Simulation summary

Crystal & Space group & Case & Functional & Remark & Result \\
\hline
O6 Si2 Ti1 & C2 & - & r2SCAN meta-GGA & - & calculated smallest direct gap 4.842 eV \\
ordered Mg$_{0.5}$Zn$_{0.5}$O & P3m1 & - & DFT-LDA & - & relative total energy (P$\bar{4}$m2 phase taken as zero) -12.51 meV per atom \\
In1 Se4 Ta1 & P$\bar{6}$m2 & pressurized to 0.5 GPa & r²SCAN+D3(BJ) & - & lattice parameter along the a axis 3.538 Å; unit cell dimension c 12.92 Å; crystallographic density D$_{x}$ 7.250 g/cm^3; average distance from each atom to its closest neighbor 2.667 Å; shortest bond length from Se to its first coordination sphere 2.618 Å; largest Se–ligand distance in the first coordination shell 2.717 Å \\
ordered WSe$_{1.5}$Te$_{0.5}$ & Pmc2$_{1}$ & - & PET-OMat-S+D3(BJ) (machine-learned potential) & - & cell volume per atom 21.3 Å³/atom \\
ordered CdS$_{0.5}$Se$_{0.375}$Te$_{0.125}$ & P3m1 & - & Stillinger-Weber (force field) & - & isotropic shear modulus μ (Hill approximation) 33.10 GPa; polycrystalline Young's modulus (Hill) 82.85 GPa; C11 100.9 GPa; C12 34.45 GPa; C13 30.69 GPa; C33 106.9 GPa \\
Al2 Mo1 & I4/mmm & - & PET-OMat-S (machine-learned potential) & - & formation enthalpy -0.12 eV atom⁻¹ \\
Ba2 Mn2 O7 Sr1 & I4/mmm & - & PBE+U & - & maximum site-projected spin moment 3.340 μB \\
Cu1 H4 P1 & Cmmm & - & DFT-LDA & - & cell volume per atom 7.7 Å³/atom \\
Hg5S4Se & I-4m2 & - & PET-MAD-S 1.6 (machine-learned potential) & - & isotropic shear modulus μ (Hill approximation) 12.35 GPa; polycrystalline Young's modulus (Hill) 34.36 GPa; C11 74.47 GPa; C12 34.43 GPa; C13 48.19 GPa; C33 60.61 GPa \\
Pt1 S8 Sn3 & R$\bar{3}$m & -0.8% (0001) biaxial strain & PET-OMAD-S (machine-learned potential) & - & cell volume per atom 22.1 Å³/atom \\
ordered Si$_{0.5}$Ge$_{0.5}$ & P$\bar{6}$m2 & uniaxial strain ε = +2% along [11$\bar{2}$0] & GFN1-xTB (tight binding) & - & cell volume per atom 23.4 Å³/atom \\
Fe3 Mn1 & P4/mmm & (110)-plane biaxial strain: +2%, cell clamped out of plane & DFT-LDA & - & total magnetic moment per atom 1.85 Bohr magnetons per atom \\
EuGe2-type BaSi$_{2}$ & - & strained +4.5% in shear between [11$\bar{2}$0] and [0001] & GGA-PBE & doubtful & average Fermi velocity 5.439 10⁵ m/s \\
MgCdZn4O6 & Cm & - & SevenNet-l3i5+D3(BJ) (machine-learned potential) & without LO-TO splitting & ω$_{max}$(Γ) 595 cm-1 \\
Li16 N8 Nb2 O1 & R$\bar{3}$ & -0.8% (0001) biaxial strain & GGA-PBE & - & calculated band-gap energy 3.48 eV \\
N4 Ta1 W3 & Amm2 & - & BLYP & - & cell volume per atom 10.9 Å³/atom \\
AlB2N3 & Cm & +1.2% biaxial strain in the (001) plane & MS2 & - & calculated band-gap energy 3.37 eV \\
CsSnI2Br & P4/mmm & +1.6% biaxial strain in the (001) plane & DFT-LDA & - & cell volume per atom 42.8 Å³/atom \\
As1 B1 Ga1 Sb1 & R3m & - & PET-OMat-S (machine-learned potential) & - & C11 123.6 GPa; C12 44.09 GPa; C13 28.64 GPa; C33 82.65 GPa; C44 -8.17 GPa \\
Ga3Al5N8 & P3m1 & P3m1 order with 38% unlike pairs & SevenNet-0 (machine-learned potential) & - & formation enthalpy -1.11 eV atom⁻¹ \\
CsAuO2 & Cmcm & - & HSE06@PBE & - & calculated band-gap energy 3.42 eV \\
Al1 As1 Br1 Cu1 & I2$_{1}$2$_{1}$2$_{1}$ & - & GGA-PBE & - & average electron effective mass 0.17 m_0 \\
ordered Hf$_{0.25}$Ti$_{0.75}$O$_{2}$ & Pmm2 & - & vdW-DF-cx & doubtful & hole effective mass (harmonic mean over directions) 1.081 m_0 \\
Ba2 Bi1 O6 Ta1 & I4/m & uniaxial strain ε = +2.4% along [001] & DFT-LDA & - & E$_{strained}$ − E$_{unstrained}$ 6.202 meV per atom; applied uniaxial stress (σ > 0 for tension) 5.351 GPa \\